DFT results

formula  space group  theory  result
C7H2AgI3O2  P21/c  r2SCAN+rVV10  ⟨q_Bader⟩(Ag) 0.61 e; ⟨q_Bader⟩(H) 0.09 e; ⟨q_Bader⟩(C) 0.17 e; ⟨q_Bader⟩(O) -1.23 e; ⟨q_Bader⟩(I) 0.17 e
Gd-Pt compound GdPt  Pnma  r2SCAN meta-GGA  ⟨q_Bader⟩(Gd) 1.58 e; ⟨q_Bader⟩(Pt) -1.58 e
ErOs2Si2  I4/mmm  r2SCAN meta-GGA  ⟨q_Bader⟩(Er) 1.74 e; ⟨q_Bader⟩(Os) -1.58 e; ⟨q_Bader⟩(Si) 0.71 e
Rh-Sn compound Rh3Sn2  P-3m1  r2SCAN meta-GGA  ⟨q_Bader⟩(Rh) -0.52 e; ⟨q_Bader⟩(Sn) 0.78 e
garnet-type Na3Li3Fe2F12  -  r2SCAN+U  ⟨q_Bader⟩(Na) 0.91 e; ⟨q_Bader⟩(Li) 0.91 e; ⟨q_Bader⟩(Fe) 2.14 e; ⟨q_Bader⟩(F) -0.81 e
VBrCl  P3m1  r2SCAN+U+rVV10  ⟨q_Bader⟩(V) 1.39 e; ⟨q_Bader⟩(Br) -0.65 e; ⟨q_Bader⟩(Cl) -0.73 e
Ac4 Cl1 O8 P1  Pmn21  r2SCAN meta-GGA  ⟨q_Bader⟩(Ac) 2.29 e; ⟨q_Bader⟩(P) 3.85 e; ⟨q_Bader⟩(O) -1.52 e; ⟨q_Bader⟩(Cl) -0.83 e
Ba3 P2 Se8  P-3m1  r2SCAN+rVV10  ⟨q_Bader⟩(Ba) 1.50 e; ⟨q_Bader⟩(P) 0.58 e; ⟨q_Bader⟩(Se) -0.71 e
Ta12O29(AsO4)  C2  r2SCAN meta-GGA  ⟨q_Bader⟩(Ta) 3.07 e; ⟨q_Bader⟩(As) 2.92 e; ⟨q_Bader⟩(O) -1.20 e
orthorhombic LiTiO(PO4)  -  r2SCAN meta-GGA  ⟨q_Bader⟩(Li) 0.91 e; ⟨q_Bader⟩(Ti) 2.37 e; ⟨q_Bader⟩(P) 3.90 e; ⟨q_Bader⟩(O) -1.44 e
Tm-Ir compound Tm3Ir  Pnma  r2SCAN meta-GGA  ⟨q_Bader⟩(Tm) 1.01 e; ⟨q_Bader⟩(Ir) -3.02 e
ordered NBr0.5Cl0.5  C2/c  r2SCAN+rVV10  ⟨q_Bader⟩(N) -0.01 e; ⟨q_Bader⟩(Br) 0.20 e; ⟨q_Bader⟩(Cl) -0.18 e
Pb3TcO6  Cmc21  r2SCAN+rVV10  ⟨q_Bader⟩(Pb) 1.38 e; ⟨q_Bader⟩(Tc) 2.32 e; ⟨q_Bader⟩(O) -1.08 e
Ag1 Mo3 O14 P2  P21/m  r2SCAN+U  ⟨q_Bader⟩(Ag) 0.86 e; ⟨q_Bader⟩(Mo) 2.81 e; ⟨q_Bader⟩(P) 3.91 e; ⟨q_Bader⟩(O) -1.22 e
cerium aluminum americium oxide (CeAl2AmO6)  Imm2  r2SCAN+U  ⟨q_Bader⟩(Ce) 2.17 e; ⟨q_Bader⟩(Al) 2.60 e; ⟨q_Bader⟩(Am) 2.04 e; ⟨q_Bader⟩(O) -1.57 e
Sr-Mg-Au compound Sr2Mg5Au3  Cmc21  r2SCAN meta-GGA  ⟨q_Bader⟩(Sr) 1.31 e; ⟨q_Bader⟩(Mg) 1.22 e; ⟨q_Bader⟩(Au) -2.91 e
C4H8Cl3MnN  Cmc21  r2SCAN+rVV10  ⟨q_Bader⟩(N) -1.06 e; ⟨q_Bader⟩(H) 0.19 e; ⟨q_Bader⟩(Mn) 1.41 e; ⟨q_Bader⟩(C) 0.09 e; ⟨q_Bader⟩(Cl) -0.75 e
LiAg2Bi3Se6  C2/m  r2SCAN+rVV10  ⟨q_Bader⟩(Li) 0.90 e; ⟨q_Bader⟩(Ag) 0.40 e; ⟨q_Bader⟩(Bi) 1.13 e; ⟨q_Bader⟩(Se) -0.85 e
Cr1 Eu1 O6 Te1  P-31c  r2SCAN meta-GGA  ⟨q_Bader⟩(Eu) 2.14 e; ⟨q_Bader⟩(Cr) 1.92 e; ⟨q_Bader⟩(Te) 3.42 e; ⟨q_Bader⟩(O) -1.25 e
strontium silver bismuth arsenide (Sr2Ag2BiAs)  P-6m2  r2SCAN+rVV10  ⟨q_Bader⟩(Sr) 1.43 e; ⟨q_Bader⟩(Ag) -0.34 e; ⟨q_Bader⟩(Bi) -0.95 e; ⟨q_Bader⟩(As) -1.24 e
I1 Na1 O6 Pb2  Fm-3m  r2SCAN meta-GGA  ⟨q_Bader⟩(Na) 0.88 e; ⟨q_Bader⟩(Pb) 1.47 e; ⟨q_Bader⟩(I) 3.67 e; ⟨q_Bader⟩(O) -1.25 e
rhodium zirconium oxide (Rh2Zr2O7)  Fd-3m  r2SCAN meta-GGA  ⟨q_Bader⟩(Rh) 1.36 e; ⟨q_Bader⟩(Zr) 2.69 e; ⟨q_Bader⟩(O) -1.16 e
Ca4 P4 Si1  P42/nmc  r2SCAN meta-GGA  ⟨q_Bader⟩(Ca) 1.45 e; ⟨q_Bader⟩(Si) 1.84 e; ⟨q_Bader⟩(P) -1.91 e
BeO  I4/m  r2SCAN meta-GGA  ⟨q_Bader⟩(Be) 1.76 e; ⟨q_Bader⟩(O) -1.76 e